crystal; symmetry; case; method; remark; result
tetragonal RhPt3(110) slab; P4/mmm, #123; 3.9-Å-thick slab; MACE-MPA-0 (machine-learned potential); -; surface energy γ 2.0 J m⁻²
monoclinic Sr3Au2Pb4; C2/m, #12; -; PBEsol; -; mean atomic volume 30 Å^3/atom
6R-TaSe2; -; yttrium substitutional on tantalum (site 1 of 2), substituted fraction x = 1/8; optB88-vdW; doubtful: the cells may differ in a second way, such as a distortion that only some of them made, so their differences needn't come from the stated change; density of electronic states g(E) within roughly 0.4 eV on either side of the Fermi level 0.468 states/eV per atom
monoclinic BaScAuS3; P21/m, #11; neutral gold vacancy defect, 48-site supercell; HSE06; -; "computed largest gap near E_F 0.877 eV; computed gap between the highest occupied and lowest unoccupied levels 0.000 eV"
trigonal Ni6AuAg3In2; P3m1, #156; -; N12; -; formation energy 0.1 eV atom⁻¹
monoclinic In5N3P2; Cm, #8; tin substitutional on indium (site 3 of 5), substituted fraction x = 1/15; BEEF-vdW; -; density of electronic states g(E) within roughly 0.4 eV on either side of the Fermi level 0.079 states/eV per atom
monoclinic Zr6AlGa2N3; C2/m, #12; -; MS1; -; mean atomic volume 16 Å^3/atom
tetragonal BaAu2GaAl; P4/nmm, #129; -; HSE06; -; density of electronic states g(E) within roughly 0.2 eV on either side of the Fermi level 0.492 states/eV per atom
rhombohedral Fe2CoNi; R3m, #160; -; HISS; -; "density of electronic states g(E) within roughly 0.2 eV on either side of the Fermi level 0.337 states/eV per atom; spin polarization near the Fermi level -41.06 %; highest spin moment of any atom 3.133 Bohr magnetons"
orthorhombic Ga3Al2P4Sb; Imm2, #44; -; HISS; -; electron effective mass m* 0.24 m_0
rhombohedral Mg2SeI2; R-3m, #166; 2D slab, N = 3 layers; optB88-vdW; -; CBM depth below vacuum 3.5 eV
CdPo; F-43m; (110) surface, 11.8 Å film; TASK; -; valence band maximum below the vacuum level 5.1 eV
tetragonal Hf5CN4; I4/mmm, #139; -; PET-OMAD-S (machine-learned potential); -; lowest zone-centre optic mode frequency (negative when imaginary) 86.90 1/cm
CaSc2Zn9; C2/m; Al substituting for Zn (site 2 of 3), 1 in 27; r2SCAN; -; "a-axis lattice constant 9.147 angstrom; unit cell dimension b 5.282 angstrom; cell length c 8.887 angstrom; avg. dopant–NN distance (6 neighbors) 2.636 angstrom; lattice volume change on a per-atom basis 0.317 %"
tetragonal HfIr5Al4; P4/mmm, #123; silver substitutional on iridium (13-fold site), substituted fraction x = 1/20; SevenNet-0 (machine-learned potential); -; energy of substitution 1.7 eV
rhombohedral BaMg2Au4Zn; R-3m, #166; -; WC; -; density of electronic states g(E) within roughly 0.4 eV on either side of the Fermi level 0.392 states/eV per atom
cubic MgLa2Zn; Fm-3m, #225; neutral magnesium-on-lanthanum antisite, relative to the pure elements, supercell of 32 atoms; MS-B86bl; -; formation energy 0.6 eV
CsAuC2; P4/mmm; -; HSE06; -; formation energy 0.1 eV atom⁻¹
trigonal Ba2H3I(11-20) slab; P-3m1, #164; 6.7-Å-thick slab; HSE06; -; CBM depth below vacuum 0.9 eV
orthorhombic TiVO4(010) slab; Imm2, #44; 5.6-Å-thick slab; r2SCAN; -; valence band maximum below the vacuum level 4.8 eV
Ni2SiO4 spinel; -; beryllium substitutional on nickel, 25% Be doping; PBEsol; -; "net spin magnetization integrated over the cell 6 Bohr magnetons; highest spin moment of any atom 1.567 Bohr magnetons"
tetragonal Pd2PtAl; P4/mmm, #123; -; EAM (force field); -; elastic Debye temperature θ_D 289.1 K
hexagonal Cu3Sn(10-10) slab; P63/mmc, #194; 4.8-Å-thick slab; r2SCAN; -; WF 4.4 eV
hexagonal Ti4AuAsN2(11-20) slab; P-6m2, #187; 7.7-Å-thick slab; r2SCAN+D3(BJ)-ATM; -; surface energy γ 2.1 J m⁻²